Calculated properties

| formula | symmetry | method | remark | formation enthalpy [eV/atom] |
|---|---|---|---|---|
| Mg3Sn2PbS3Se3 | Cm | PET-OMat-S (machine-learned potential) | - | -0.8 |
| cesium thallium bromide CsTlBr3 | Pm-3m | LDA | - | -1.4 |
| Pd6Si2Ge | P-6 | SCAN | doubtful: it includes the strain energy of another functional's geometry | -0.7 |
| Ti2Co3GeSi3 | Amm2 | PBE | - | -0.4 |